The reaction Si-O-H* + SiMe3(NMe2) → Si-O-SiMe3* + HNMe2 (next cycle's ligand exchange; following O-H* + SiCl4 → O-SiCl3* + HCl and then O-SiCl3* + H2O → O-SiCl2(OH)* + HCl and then O-SiCl2(OH)* + H2O → O-SiCl(OH)2* + HCl and then O-SiCl(OH)2* + H2O → O-Si(OH)3* + HCl; the grafted Si is bonded to one O of the surface) on OH-terminated α-cristobalite SiO<sub>2</sub>(101) with 4.9 OH nm⁻² as single silanols (A<sub>cell</sub> = 1.63 nm²) was studied in r2SCAN+rVV10 (remark: charges from the smooth valence density), where its Bader charge of the reacting O atom at the transition state equals -1.56 e, its Bader charge of the reacting H atom at the transition state equals 0.56 e, its Bader charge of the reacting Si atom at the transition state equals 2.82 e and its Bader charge of the reacting N atom at the transition state equals -1.44 e.